Calculated properties

| Formula | Symmetry | Case | Functional | net magnetization [μB per atom] |
|---|---|---|---|---|
| Co3Ni | P63/mmc | pressure: 8 GPa | PBEsol+SOC | 1.3 |